formula & symmetry & functional & formation energy from the elements [eV atom⁻¹] \\
\hline
Y2ZnGeO6 & P21/c, monoclinic & r2SCAN & -2.85 \\